6R-TaS2 (space group R3m, No. 160) by r2SCAN+rVV10 -> exfoliation energy normalised by in-plane area 24.5 meV/Å², exfoliation energy excluding the vdW contribution 5.61 meV/Å²
Sr3GaN3 (space group P63/m, No. 176) by an optimally tuned hybrid with spin-orbit coupling -> computed VBM–CBM gap 1.5 eV
alpha-B6O by HSE06 -> computed Eg (direct) 2.81 eV
Ba2RhZn (space group P63/mmc, No. 194), (0001) facet by RPBE -> N adsorption energy (RPBE) 0.10 eV
SmTiGe (space group P4/nmm), neutral Ti vacancy, Ti-rich by r2SCAN -> E_f 1.9 eV
V4Cr5 (space group I4/mmm, No. 139) by PBEsol -> D_calc 7.23 g/cm^3, formation energy with respect to competing phases 26 meV per atom, electronic density of states at the Fermi level N(EF) 0.69 per eV per atom
Ag2SiS3 (space group Cmc21, No. 36), V(Ag)^{0} defect by r2SCAN with the RPA's correction -> Ag vacancy formation energy with RPA correction 1.21 eV
Cu2FeSn3S8 (space group R-3m, No. 166) by r2SCAN+rVV10 -> volume 19 Å3/atom
DyCoCd (space group Cmcm), (170) surface by r2SCAN -> surface energy σ 1.2 J/m2
Li2SrSe2 (space group P-3m1, No. 164) by r2SCAN+rVV10 -> shear modulus 29 GPa, modulus of elasticity 70 GPa
Zr3Ge2 (space group P4/mbm, No. 127) by r2SCAN -> K0 131 GPa
MnFe4Ga (space group P-1, No. 2), (010) facet by r2SCAN -> work function Φ 4.1 eV
YNb2O5N (space group P1, No. 1) by the study of doping limits (r2SCAN, against HSE06's band edges) -> n-type doping limit (E_CBM − EF) 0.52 eV, E_pin(p-type) − E_VBM 3.32 eV
Pd5HgP (space group P4/mmm, No. 123), (001) facet by learned potential, on a structure that it relaxed and DFT didn't -> E_ads of OH (MLIP energy and geometry, no DFT relaxation) 0.59 eV
BeCr2O4 (space group Pnma, No. 62), (101) facet by r2SCAN+U -> surface energy σ 2.1 J/m2
SrIrAl4Ge2 (space group P4/mmm, No. 123), NSP calculation by r2SCAN -> D_calc 5.81 g/cm^3, cohesion energy 4.54 eV atom⁻¹, electronic density of states at the Fermi level N(EF) 0.183 per eV per atom
Cr2B (space group Fddd, No. 70), (010) facet by r2SCAN -> work function Φ 4.0 eV [measured: Cr2B (Fddd): work function 2.46 eV (extrapolated to 0 K from linear high-temperature dependence)]
AgMnBr4 (space group P21/c) by r2SCAN+rVV10 -> computed VBM–CBM gap 0.0 eV
Na5Hf2F13 (space group C2/m) by HSE06 -> computed Eg (direct) 9.04 eV
2H-VSe2 (space group P63/mmc, No. 194), double counting: following, kelvin: 600, wavelength: 633 by r2SCAN+DMFT at 600 K with a U on the anions (remark: as a metal, which may be false) -> band gap in the paramagnetic state (DMFT optics) 0.0 eV, reflectivity at 633 nm (DMFT) 31 %, DMFT absorption coefficient at 633 nm 18.7 per μm, ∫σ_DMFT(ω)dω/∫σ_band(ω)dω for ħω below 0.5 eV 72 %, α_sol (flat metal surface, DMFT) 63 %, DMFT luminous transmittance of a 10 nm thick metallic film 45 %
YNbSi (space group P4/nmm, No. 129) by PBEsol (remark: the magnetic order is undecided) -> magnetization M 0.2 μ_B/atom
Zn2GeTe4 (space group I-42m, No. 121), (100) facet by r2SCAN+rVV10 -> ionization energy (IE) calculated with a semilocal XC functional 5.49 eV, CBM depth below vacuum (semi-local functional) 4.85 eV
Sr5CdNb36O96 (space group C2, No. 5) by r2SCAN -> D_calc 5.07 g/cm^3, formation energy with respect to competing phases 20 meV per atom, cohesion energy 6.66 eV atom⁻¹
MoPdSi (space group Pnma, No. 62) by r2SCAN -> E_f -0.4 eV atom⁻¹